Compound; Space group; Theory; Calculated smallest direct band-gap energy E_g,dir [eV]; Calculated band gap with SOC [eV]; D_calc [g/cm³]; E_compound − E_competing phases [meV atom⁻¹]
La₂ZnO₄; #64; HSEsol; 3.16; 3.16; 7.10; 62